DFT results

| Crystal | Space group | Functional | Bulk modulus B [GPa] |
|---|---|---|---|
| YRuIrSi2 | I-4m2 | MACE-MPA-0 (machine-learned potential) | 159 |
| Zn2Mg2S3Se | Pmm2 | DFT (PBEsol) | 64 |
| ZnGa₄As₄S | #160 | DFT (PBEsol) | 70 |
| HfTi2Mo9 | Immm | DFT (PBEsol) | 229 |
| SrMg2Rh2 | P4/mbm | DFT (PBEsol) | 80 |
| ZrSnGeSiO8 | P1 | MACE-MPA-0 (machine-learned potential) | 13 |
| Ti5IrGa2 | I4/mmm | DFT (PBEsol) | 153 |
| Pt₂ZnGa₂ | #164 | PET-MAD-S 1.6 (machine-learned potential) | 146 |
| Y₃Sc₂AlN₆ | #12 | DFT (PBEsol) | 189 |
| V4Cr2Mn3 | P-3m1 | PET-OMat-S (machine-learned potential) | 212 |
| WReS₄ | #59 | rVV10 | 52 |
| Rh3In4 | R-3m | PET-OMAD-S (machine-learned potential) | 131 |